Simulation summary

formula  symmetry  functional  remark  result
Sr2Pd3Au4  No. 69  r²SCAN  elastically unstable  C11 130 GPa; C12 61.3 GPa; C13 52.1 GPa; C22 129 GPa; C23 63.8 GPa; C33 171 GPa
Mg3Cu2Ga4  No. 12  r²SCAN  -  C44 34.9 GPa; C55 43.3 GPa; C66 39.2 GPa; C15 -15.9 GPa; C25 -10.0 GPa; C35 -15.3 GPa
NiSb2F8  No. 15  r²SCAN+U  -  C11 49.8 GPa; C12 18.2 GPa; C13 7.3 GPa; C22 25.3 GPa; C23 5.1 GPa; C33 22.5 GPa
Rb2Cu(SO4)2·6H2O  P21/c  r²SCAN  -  C46 -0.5 GPa
SrMg2Cu2  No. 12  r²SCAN  -  C11 64.5 GPa; C12 26.4 GPa; C13 23.4 GPa; C22 64.2 GPa; C23 32.3 GPa; C33 75.2 GPa
MnTi3S6  No. 163  r²SCAN  -  C11 142 GPa; C12 26.6 GPa; C13 24.5 GPa; C33 88.6 GPa; C44 36.0 GPa; C15 3.8 GPa
Y3Au2In4  No. 12  r²SCAN  -  C44 41.2 GPa; C55 39.2 GPa; C66 40.7 GPa; C15 -8.3 GPa; C25 -11.5 GPa; C35 -13.1 GPa
ordered Sr0.75Ca0.25Te  No. 65  r²SCAN+rVV10  -  C11 68.2 GPa; C12 11.5 GPa; C13 33.7 GPa; C22 90.4 GPa; C23 11.6 GPa; C33 67.9 GPa
GeB3  No. 74  r²SCAN  -  C11 300 GPa; C12 49.6 GPa; C13 62.2 GPa; C22 368 GPa; C23 64.4 GPa; C33 357 GPa
C13H12ClNO2  No. 2  r²SCAN+rVV10  -  C45 0.7 GPa; C46 -0.3 GPa; C56 -0.8 GPa
Na3Th(PO4)(P2O7)  No. 2  r²SCAN  -  C24 0.8 GPa; C25 4.4 GPa; C26 -6.8 GPa; C34 -5.5 GPa; C35 1.2 GPa; C36 0.1 GPa
C8H20Cl4N2Pb  No. 14  r²SCAN+rVV10  -  C46 -1.1 GPa
CoNi15  No. 123  r²SCAN  -  C11 390 GPa; C12 87.2 GPa; C13 171 GPa; C33 311 GPa; C44 147 GPa; C66 68.2 GPa
Y4BSe3  No. 65  r²SCAN  -  C44 44.3 GPa; C55 77.4 GPa; C66 45.4 GPa
Sc2PtSe  No. 63  r²SCAN  -  C44 52.4 GPa; C55 71.4 GPa; C66 28.2 GPa
Sn3Ge2Te6  R-3m  r²SCAN+rVV10  -  C11 65.8 GPa; C12 29.2 GPa; C13 27.9 GPa; C33 43.1 GPa; C44 12.4 GPa; C14 -6.5 GPa